First-principles data

Compound	Space group	Case	Method	Remark	Result	measured
WAlO4	C2/m	In substituting for Al, 1 in 8	HSE06	doubtful: the cells may differ in a second way, such as a distortion that only some of them made, so their differences needn't come from the stated change	calculated widest gap near the Fermi level 2.224 eV; calculated gap between filled and empty levels 2.224 eV	-
Na2NiCrF7	Imma	-	HSE06	not the ground state	calculated widest gap near the Fermi level 5.522 eV; calculated gap between filled and empty levels 5.522 eV; largest spin moment on one atom 2.592 μB	-
monoclinic MgO$_8$Cl$_2$	P2$_1$/c	neutral vacant O site (site 1 of 4), 44-atom cell	HSE06	-	calculated widest gap near the Fermi level 6.934 eV; calculated gap between filled and empty levels 6.934 eV	-
monoclinic Zn$_3$GaAlN$_4$	Cc	-	r2SCAN	-	calculated widest gap near the Fermi level 1.147 eV; calculated gap between filled and empty levels 1.147 eV	-
trigonal CsFeGaF$_6$	P312	neutral vacant F site, 27-atom cell	CAM-B3LYP	doubtful	calculated widest gap near the Fermi level 3.110 eV	-
wakefieldite (yttrium vanadate)	-	substitutional As on the O site, 1 in 24	PBEsol	-	calculated widest gap near the Fermi level 0.902 eV; calculated gap between filled and empty levels 0.245 eV	undoped YVO4 (I41/amd): band gap = 3.7 eV (phosphor host, Eu activated)
tetragonal Au$_4$Hf$_2$ZrSn$_4$	I$\bar{4}$2m	neutral Zr-on-Sn antisite defect (site 1 of 2), 33-atom cell	HSE06	-	calculated widest gap near the Fermi level 0.557 eV; calculated gap between filled and empty levels 0.557 eV	-
monoclinic TlBr$_2$I	C2/m	-	HSE06	-	calculated widest gap near the Fermi level 2.396 eV; calculated gap between filled and empty levels 2.396 eV	-
Nb2O5	C2/m	Co substituting for Nb, 25% Co	SCAN0	doubtful: the cells may be in different spin or electronic states, so their differences needn't come from the stated change	calculated widest gap near the Fermi level 2.680 eV; calculated gap between filled and empty levels 2.680 eV	Nb2O5 (phase not stated): band gap = 3.4 eV (n-type)
triclinic Sc$_2$Bi$_3$SbTe$_9$	P1	neutral vacant Bi site (site 1 of 3), 30-atom cell	HSE06+D3(BJ)	-	calculated widest gap near the Fermi level 0.778 eV; calculated gap between filled and empty levels 0.000 eV	-
orthorhombic Y$_2$SSe$_2$	Cmcm	-	PBEsol	-	calculated widest gap near the Fermi level 0.394 eV; calculated gap between filled and empty levels 0.394 eV	-
rhombohedral Na$_2$PbMnCl$_6$	R3	-	SOGGA	-	calculated widest gap near the Fermi level 1.932 eV; calculated gap between filled and empty levels 1.932 eV	-